{"formula": "regular Si-O bond near the interface of SiO2 on Si0.75Ge0.25(001) strained to Si", "case": "0.6 Å into the Si0.75Ge0.25 from interface 1, total charge 0, reaction: Si-O + H2O → Si-OH + H-O", "xc": "r²SCAN + harmonic transition-state theory", "remark": "one path at one site in one model; the products have a lower arrangement; only H's modes are counted; no tunnelling; not checked against measurements", "kr,H/kr,D at 125 °C": 3.3, "kr,H/kr,D at 400 °C": 2.2}
{"formula": "dangling bond on a silicon atom with two Si and one O nearest neighbors, in the vicinity of the interface of the Si(001)/SiO2/HfO2 stack", "case": "0.5 Å into the Si from interface 4, the lower (001) face of Si against SiO2, total charge +1, reaction: Si-H + H on an anion → bare Si + H2", "xc": "r²SCAN + harmonic transition-state theory", "remark": "one path at one site in one model; only H's modes are counted; no tunnelling; the same calculation in HSE06 missed its lab check", "kr,H/kr,D at 125 °C": 2.9, "kr,H/kr,D at 400 °C": 2.3}
{"formula": "oxygen vacancy (V_O) close to the interface between amorphous SiO2 and amorphous InGaZnO4", "case": "1.2 Å into the amorphous InGaZnO4 from interface 2, total charge +1, reaction: H in the O vacancy → the vacancy + H on a nearby anion", "xc": "r²SCAN + harmonic transition-state theory", "remark": "one path at one site in one model; the products have a lower arrangement; only H's modes are counted; no tunnelling; not checked against measurements", "kr,H/kr,D at 125 °C": 4.4, "kr,H/kr,D at 400 °C": 2.4}
{"formula": "Si dangling bond back-bonded to two N and one O near the Si4O5N2/Si(001) interface", "case": "4.1 Å into the amorphous Si4O5N2 from interface 1, total charge 0, reaction: Si-H + H2O → Si-OH + H2", "xc": "r²SCAN + harmonic transition-state theory", "remark": "one path at one site in one model; an end point may not be fully relaxed; more than one step, with one saddle converged; only H's modes are counted, with one too many at the saddle; no tunnelling; not checked against measurements", "kr,H/kr,D at 125 °C": 0.3, "kr,H/kr,D at 400 °C": 0.7}
{"formula": "Ge dangling bond back-bonded to three Ge atoms near the GeO2/Ge(001) interface", "case": "1.5 Å into the Ge from interface 2, total charge +1, reaction: Ge-H → bare Ge + H in a nearby bond", "xc": "r²SCAN + harmonic transition-state theory", "remark": "one path at one site in one model; more than one step, with one saddle converged; the products have a lower arrangement; a carrier stays in the bands, so the reacting atoms have another charge; only H's modes are counted; no tunnelling; not checked against measurements", "kr,H/kr,D at 125 °C": 1.4, "kr,H/kr,D at 400 °C": 1.4}
{"formula": "ordinary near-interfacial Si-Si bond in atomistic model 3 of SiO2 on a Si(001) substrate", "case": "1.6 Å into the Si from interface 1, total charge 0, reaction: Si-Si + H2 → Si-H + H-Si", "xc": "r²SCAN + harmonic transition-state theory", "remark": "one path at one site in one model; only H's modes are counted; no tunnelling; not checked against measurements", "kr,H/kr,D at 125 °C": 3.1, "kr,H/kr,D at 400 °C": 2.1}